* 4H-ZnS (space group P63mc): DFT (PBE) a-axis length 3.850 Å, unit-cell edge length c 12.60 Å, ρ_calc 4.002 g/cm3, mean nearest-neighbor separation 2.358 Å; vs lab value: a = 3.82, c = 12.48 Å (4H); ZnS (phase not stated): density = 4.1 g/cm³ (Ag-activated, small amount)
* Ta₃Si₃C₄Ge₂ (space group P3m1, no. 156), external pressure of 20 GPa: DFT (PBE) a-axis length 3.059 Å, unit-cell edge length c 19.37 Å, ρ_calc 8.679 g/cm3, mean nearest-neighbor separation 2.020 Å
* In4PAs3 (space group I-42m): DFT (PBE) a-axis length 6.131 Å, unit-cell edge length c 12.26 Å, ρ_calc 5.153 g/cm3, mean nearest-neighbor separation 2.627 Å
* NbWSe₄ (space group P6̄m2, no. 187): GFN1-xTB (tight binding) volume per atom 18.3 Å³/atom
* CaZn3O4 (space group I-42m): DFT (r2SCAN) hole conductivity effective mass (directional harmonic mean) 1.155 m_e
* Ag₂Cu₃NiSn₂ (space group Pm, no. 6), (001) plane strained biaxially by -3.6%: PET-OMat-S (machine-learned potential) total energy per atom referenced to zero strain 8.011 meV atom⁻¹, ⟨σ_∥⟩ (tension positive) -2.015 GPa
* CuMnP (space group P4/nmm, no. 129), +2.4% [100] uniaxial strain, lateral dimensions fixed: DFT (PBE) mean nearest-neighbor separation 2.317 Å, shortest Mn–neighbor distance in the first coordination shell 2.259 Å, maximum distance from Mn to its first-shell neighbors 2.259 Å
* SnSi3 (space group P-4m2): DFT (PBE) lowest zone-centre optic mode frequency (negative when imaginary) 97.99 cm⁻¹
* RuPdZnPb (space group P4mm, no. 99), (001) plane strained biaxially by +0.8%: DFT (PBEsol) density of states within about 0.2 eV of the Fermi energy 0.438 states/eV per atom, mean Fermi velocity ⟨v_F⟩ 4.732 10⁵ m/s, total energy per atom referenced to zero strain 1.392 meV atom⁻¹, ⟨σ_∥⟩ (tension positive) 1.676 GPa
* In₃Cu₃Sb₂ (space group Pmm2, no. 25): DFT (PBE) (remark: doubtful: it includes the strain energy of another functional's geometry) E_form 0.15 eV atom⁻¹
* La3MnBr3 (space group Pm-3m): DFT (PBE) (remark: not the ground state) density of states within about 0.2 eV of the Fermi energy 1.044 states/eV per atom, spin polarization P close to the Fermi level -1.18 %, maximum atom-resolved spin moment 2.687 Bohr magnetons
* Mn₄InAlB₄ (space group Cmmm, no. 65): DFT (r2SCAN) ρ_calc 6.362 g/cm3, mean nearest-neighbor separation 2.063 Å, a-axis length 2.999 Å, cell parameter along the b axis 11.60 Å, unit-cell edge length c 6.077 Å, mean distance between the manganese site and the 6 closest atoms 2.233 Å
* K₂Si₂O₅ (space group I4₁/a, no. 88), (110) plane strained biaxially by +2%: PBE+D3 calculated direct gap E_g,dir 4.541 eV
* Zn₂NCl (space group P3m1, no. 156), (0001) plane strained biaxially by +3%: PBE+D3(BJ) total energy per atom referenced to zero strain 16.36 meV atom⁻¹, ⟨σ_∥⟩ (tension positive) 5.030 GPa
* Ba₃FeN₃ (space group P6₃/m, no. 176): r2SCAN+rVV10 (remark: doubtful: it includes the strain energy of another functional's geometry) E_form -0.76 eV atom⁻¹
* ordered Ga₀.₃₇₅Al₀.₆₂₅As (space group P3m1, no. 156), (112̄0) plane strained biaxially by -2.4%: DFT (PBE) calculated direct gap E_g,dir 0.684 eV